Computed values

At the r2SCAN+rVV10 level, Rb<sub>2</sub>HgTe<sub>2</sub> [Ibam] shows a ΔH<sub>f</sub> of -0.90 eV atom⁻¹.